DFT results

Crystal & System & Theory & Remark & Quadrupole coupling C_Q of ¹⁷O [MHz] & Field-gradient asymmetry η \\
\hline
amorphous InGaZnO4 of low density (5.53 g/cm³) & O atom (neighbours Ga at 1.87 Å (which has 4 O), Zn at 1.89 Å (4 O), In at 2.06 Å (5 O); 3.23 Å from the defect) at an O vacancy (charge 0; the missing O was bonded to 1 Ga and 3 Zn; nearest metals Zn at 1.7 Å, Ga at 1.8 Å, Zn at 2.2 Å, Zn at 3.3 Å and Zn at 3.5 Å) & HSE06 on r²SCAN geometries & such values missed their lab check; a learned potential made the glass & 3.94 & 0.28 \\